[PBEsol] MgRuAs [P-62m], (10-10) surface, 5.8 Å film: density of states within about 0.2 eV of the Fermi level = 0.797 states/eV per atom
[r2SCAN] trigonal ordered Hf0.5Zr0.5Sb0.5As0.5(11-20) [P-3m1], 3.9 Å film: density of states within about 0.2 eV of the Fermi level = 0.539 states/eV per atom
[HSE06] tetragonal Y2Au2Bi [P4/mbm]: density of states within about 0.2 eV of the Fermi level = 0.443 states/eV per atom
[r2SCAN] La2SnSe5, slab model of the (100) surface, about 12 Å thick (on the ordered crystal's own axes), with S for the outermost Se: density of states within about 0.2 eV of the Fermi level = 0.121 states/eV per atom
[vdW-DF] Y3Zn2Ga [P-3m1]: density of states within about 0.2 eV of the Fermi level = 0.902 states/eV per atom
[PBEsol] CaZnGe [P-6m2], (11-20) surface, 6.3 Å film: density of states within about 0.2 eV of the Fermi level = 0.570 states/eV per atom
[HSE06] tetragonal TiRh5Zn2(100) [I4/mmm], 7.8 Å film: density of states within about 0.2 eV of the Fermi level = 0.491 states/eV per atom
[r2SCAN] tetragonal LaPd4Ge2(001) [P42/mnm], 5.9 Å film: density of states within about 0.2 eV of the Fermi level = 0.786 states/eV per atom
[PBEsol] Ti2RuNiGe2 [Pmn21], (100) surface, 7.6 Å film: density of states within about 0.2 eV of the Fermi level = 0.870 states/eV per atom
[r2SCAN] cubic Mn3Ge [Pm-3m]: density of states within about 0.2 eV of the Fermi level = 0.610 states/eV per atom, mean Fermi velocity = 2.892 10⁵ m/s, spin polarisation near the Fermi level = -42.54 %, largest spin moment on one atom = 3.245 μB; vs measured: Mn3Ge (D0_19, P63/mmc): ordered moment 2.4 μB (for Mn, 77 K, composition Mn3.4Ge)
[LDA] monoclinic Sn2Si5C(010) [Cm], 5.8 Å film: density of states within about 0.2 eV of the Fermi level = 0.276 states/eV per atom
[PBEsol] La3CSb [P63/mmc], (10-10) surface, 6.0 Å film: density of states within about 0.2 eV of the Fermi level = 1.215 states/eV per atom